Simulation summary

2H-LaBr2, sheet, 4 layers thick by PBE+D3(BJ) -> electronic density of states near the Fermi level (within about 0.2 eV) 1.471 states/eV per atom